First-principles data

V2Mo [Fmmm] was studied in r2SCAN+SOC, where its theoretical VBM–CBM gap equals 0.00 eV.
Within r2SCAN meta-GGA, YSc₂Rh₃ [P4/mmm] is found to have a phonon-limited in-plane resistivity ρab at 300 K of 4.926 micro-ohm cm, a phonon resistivity ρph parallel to c at T = 300 K of 5.643 micro-ohm cm, an electron-phonon coupling parameter of 0.093 and an electronic mean free path at T = 300 K of 32.03 nm.
Within GGA-PBEsol, Zr₃Au₂In [P4/mmm] is found to have a basal-plane resistivity scaling figure of merit (ρ0λ) of 8.533 10⁻¹⁶ Ω m², a bulk resistivity × MFP, c direction of 15.58 10⁻¹⁶ Ω m², a Poisson's ratio from the Hill-averaged bulk and shear moduli of 0.328, a longitudinal sound speed in the polycrystalline material of 4.187 km/s, an aggregate shear-wave velocity VS of 2.117 km/s and a Debye temperature ΘD from the average sound velocity of 261.4 K.
Hf₃Zr [Pm3̄m] was studied in r2SCAN meta-GGA, where its electrical resistivity at 300 K equals 34.8 micro-ohm cm.
Within r2SCAN meta-GGA, Ga₆Sb₃Se₂S [C2/m] is found to have a formation energy of -0.14 eV/atom.
Within r2SCAN+D3(BJ)-ATM, CsKWO2F4 [Cm] (-1.5% biaxial strain in the (001) plane) is found to have a theoretical VBM–CBM gap of 3.23 eV.
Within GGA-PBEsol, ZrNiCuAl [P6̄m2] is found to have a lowest zone-center optical phonon frequency (negative if imaginary) of 123.4 cm^-1, a phonon-limited in-plane resistivity ρab at 300 K of 37.79 micro-ohm cm, a phonon resistivity ρph parallel to c at T = 300 K of 109.2 micro-ohm cm, an electron-phonon coupling parameter of 0.456 and an electronic mean free path at T = 300 K of 3.885 nm.
Within PBEsol on HSE06 bands+SOC, 1T-HfS2 [P-3m1] (at 3 GPa) is found to have a 300 K electron mobility averaged over x, y and z of 37.68 cm²/Vs, a basal-plane electron mobility at 300 K of 47.91 cm²/Vs, an orientation-averaged mobility of holes at 300 K of 46.87 cm²/Vs, a hole mobility perpendicular to the c axis at 300 K of 21.87 cm²/Vs and a hole mobility μh along [001] at 300 K of 96.88 cm²/Vs.
SrCaMg₄P₂As₂ [Cm] was studied in r2SCAN meta-GGA, where its density equals 3.114 g/cm³, its mean NN distance equals 2.707 Å, its lattice constant a equals 16.21 Å, its cell length b equals 4.326 Å, its c equals 7.486 Å and its β (conventional cell) equals 117.5 degrees.
Within PET-OMat-S (machine-learned potential), Mg₂AlSi [Amm2] is found to have a formation energy of -0.01 eV/atom.
Nb7V [I4/mmm] was studied in OFR2, where its mean density of states in a window of roughly ±0.2 eV centred on EF equals 1.556 states/eV per atom.
Ti₂Sn [P6₃/mmc] (+3% biaxial strain in the (0001) plane, other dimensions held) was studied in PET-OMat-S (machine-learned potential), where its lowest zone-center optical phonon frequency (negative if imaginary) equals 65.02 cm^-1.
NbFePt2 [P4/mmm] (on the lattice of NbZnPt2) was studied in r2SCAN meta-GGA, where its mean NN distance equals 2.795 Å and its ⟨dNN⟩ (Fe site, 12-fold coordination) equals 2.798 Å.
In experiments on unstrained Lu2O3 (Ia-3), the static permittivity is 12.9 (293 K, at 0.5 to 1.5 MHz). Within GGA-PBEsol, lutetium(III) oxide [Pnma] (on the lattice of Y2O3) is found to have a static dielectric constant κ of 45.3.
Within r2SCAN meta-GGA, RbK₃S₂ [P4̄m2] is found to have an average electron effective mass of 0.37 m0.
Within GGA-PBEsol, Sc₂HfO₂ [Immm] (on the lattice of Sc2HfN2) is found to have a lowest zone-center optical phonon frequency (negative if imaginary) of 136.7 cm^-1.